Computed values

Crystal, Case, Functional, Remark, Result
F⁻ attack on a Ti(OH)3-OTi(OH)3 cluster representing TiO2 with Ti–O bond rupture in aqueous medium, "with 3 more explicit water molecules and 1 mol dm⁻³ etchant, entering group attaches to the metal first, not the most favourable route found", ωB97M-V/SMD//B3LYP-D4, "this method missed its lab check; the metal has fewer neighbors than in many solids, so may react far more easily than its film; the metal may hold too few waters; ωB97M-V's barriers on metals are below measured ones; forms with a further bridge, which can be much lower, were left out", Gibbs free energy barrier at 25 °C (largest rise from the reactants or any preceding minimum) 46.6 kJ/mol
aqueous cleavage of the Si-O bond of Si(OH)3-OAl(OH)3⁻ (a cluster model of a silicate of Al) by OH⁻, "associative pathway, 3 additional explicit waters, etchant concentration 1 mol/L", r2SCAN-D4/SMD//B3LYP-D4, "this method missed its lab check; continuum solvation is poor at so high a charge; the metal has fewer neighbors than in many solids, so may react far more easily than its film; the metal may hold too few waters; forms with a further bridge, which can be much lower, were left out", "Gibbs free energy barrier at 25 °C (largest rise from the reactants or any preceding minimum) 73.8 kJ/mol; log₁₀(k_TST/s⁻¹) per bond (25 °C, [etchant] = 1 M) -0.1"
the aqueous cleavage of the Si-Ge bond of SiH2(GeH3)-GeH3 (a cluster model of SiGe) by F⁻, "3 further explicit waters, etchant at 1 mol/L, associative path", LC-ωPBE-D3(BJ)/SMD//B3LYP-D4, this method missed its lab check; ωB97M-V's barriers for Ge and SiGe are far above those from measured etch rates, "Gibbs free energy barrier at 25 °C (largest rise from the reactants or any preceding minimum) 101.3 kJ/mol; log₁₀(k_TST/s⁻¹) per bond (25 °C, [etchant] = 1 M) -5.0"
oxidative attack of CH3C(O)OOH on the Ge–H bond of the SiGe model cluster GeH(SiH3)(OH)-H in aqueous solution, "etchant conc. 1 M, single-step oxidation, 3 added explicit H₂O", ωB97M-V/SMD//B3LYP-D4, "this method missed its lab check; B3LYP-D4 and ωB97M-V disagree, so the saddle may be misplaced; probably too high, as this functional overestimates saddles with a long O-O bond; ωB97M-V's barriers for Ge and SiGe are far above those from measured etch rates", "Gibbs free energy barrier at 25 °C (largest rise from the reactants or any preceding minimum) 124.1 kJ/mol; log₁₀(k_TST/s⁻¹) per bond (25 °C, [etchant] = 1 M) -8.9; log k2 (Eyring, per bond, k2 in M⁻¹ s⁻¹, 25 °C, infinite dilution) -8.9"